Computed values

intermetallic Ni3Sn (P6_3/mmc, #194), uniaxial ε_[11-20] = +3%, ε⊥ = 0 | DFT-PBEsol | N(E) within ~0.2 eV of EF: 0.642 states/eV per atom | total energy per atom referenced to zero strain: 9.184 meV/atom | uniaxial tensile stress (negative in compression): 7.682 GPa